First-principles data

rev-vdW-DF2 run on SiH₂CH₃ adsorbed on a PtSi(011) slab (axes b < a < c), Si-terminated and precovered with 17.7 Pt per nm², simulation cell of 1.58 nm² in the surface plane (remark: this method missed its lab check on clean surfaces; an adsorbed state may be short-lived) finished: E_form (ref. CH₄(g), SiH₄(g), H₂(g)) = -0.91 eV, E_ads − E_ads(clean surface), positive if weaker = -0.13 eV
r2SCAN molecular dynamics run on Si(100)-(2×1), with one F on each dimer atom, one impact of a neutral 5 eV H atom, incident along the normal, aimed at a point 0.1 Å from the highest Si atom, on a line that passes 0.59 Å from F 1.5 Å above the top and 0.10 Å from Si at the top, slab at 0 K, at the moment of the greatest force on the projectile (remark: the total energy wasn't well conserved; one trajectory, not a mean) finished: projectile's kinetic energy = 1.32 eV
r2SCAN run on GaAs (gallium arsenide), defect pair of a gallium-on-arsenic antisite defect and interstitial lithium, charge -1, C3v symmetry, local vibrational mode: the 3rd highest of 3, mostly of atoms other than the defect's Li (remark: may lie within the host's longitudinal optical band) finished: change in harmonic vibrational wavenumber on substituting ⁶Li for ⁷Li in the defect = 1.1 cm^-1
RPBE//r2SCAN+rVV10 run on OH/NH-terminated β-Si₃N₄(0001) (6.0/6.0 per nm²) after swapping 6.0 OH per nm² for Br, lateral cell area of 1.50 nm² (remark: the starting surface has a lower form) finished: surface-modification-induced change in vacuum level relative to the electrostatic potential at the slab center = -0.13 eV
rev-vdW-DF2 run on SiH₂I₂ surface species on the silicon termination of C54-TiSi₂(111) with CH₃ preadsorbed at an areal density of 10.3 nm⁻², simulation cell of 1.36 nm² in the surface plane (remark: this method missed its lab check on clean surfaces; the surface itself rearranges; the layer rearranges into a lower form than its reference; a pose with a barely broken bond is lower; an adsorbed state may be short-lived; it may split as it lands; the layer has a lower arrangement that the search missed; may include a further rebuilding of the surface; it binds differently on the clean surface) finished: E_ads − E_ads(clean surface), positive if weaker = 0.07 eV
rev-vdW-DF2 run on adlayer of OH on aluminum-terminated ZrAl₃(110) with the D0₂₃ structure, simulation cell of 1.47 nm² in the surface plane (remark: the surface itself rearranges) finished: work function for an areal density of 16.3 adsorbates per nm² = 3.11 eV, average Bader charge per adsorbate at a coverage of 16.3 nm⁻² = -0.88 e
rev-vdW-DF2 on r2SCAN+rVV10 geometries run on non-crystalline GeSe₂, one N2 molecule, at one cell's bottleneck, in a ring of 10 Ge and 10 Se atoms, centred 2.47 Å from the nearest atom of the undisturbed glass, closest contact N to Se 2.96 Å (remark: not checked against measurements; a learned potential made the glass; the top is approximate, as no saddle converged) finished: E_a for permeation (highest transition state on the easiest route through the glass vs. the free gas) = 0.40 eV, E_a for diffusion (highest transition state on the easiest route through the glass vs. the most stable site) = 0.59 eV
transition-state theory on RPBE run on lone Cr adatom at a square-microfaceted A step on Co(0001) (remark: the same calculation in r2SCAN+rVV10 missed its lab check on barriers; functionals disagree on its spin) finished: on-terrace surface-diffusion hopping rate per path at 25 °C = 5.4e+10 s⁻¹